Calculated properties

Q: What does r2SCAN give for a P-on-S substitution in Pd3S (Cmcm) (1 of 8 replaced)?
A: The lattice constant a is 7.348 Å, the unit-cell parameter b is 5.361 Å, the unit cell dimension c is 6.397 Å, the mean distance between the dopant and its 6 nearest neighbours is 2.312 Å and the volume change per atom is -0.180 %.

Task: estimate the r2SCAN result for a neutral missing Se atom (site 2 of 3) in a sheet of Ga2In2Se3Te (32-atom supercell, elemental reference states).
Answer: E_f 2.39 eV

Task: estimate the MACE-MPA-0 (machine-learned potential) result for a Ni-on-Au substitution in Cu3Au2 (P4/m) (1 of 12 replaced).
Answer: substitution energy 0.30 eV

Q: What does r2SCAN give for CuRh2Zr (Fm-3m)?
A: The near-Fermi-level density of states (DOS, window half-width ≈ 0.4 eV) is 0.690 states/eV per atom.